Calculated properties

* Hf2ZrSnS8 (hafnium zirconium tin sulfide) [P2/m]: rev-vdW-DF2 average volume per atom 22.6 Å3/atom